{"compound": "lanthanum yttrium aluminum silicide (LaYAlSi)", "space_group": "Amm2, No. 38", "method": "r2SCAN", "field gradient Vzz (Al) [×10²¹ V/m²]": 1.19, "field gradient's asymmetry (Al)": 1, "quadrupole coupling size (Al) [MHz]": 4.22, "highest NQR line (Al) [MHz]": 1.12, "field gradient Vzz (Si) [×10²¹ V/m²]": 1.02, "field gradient's asymmetry (Si)": 0.38}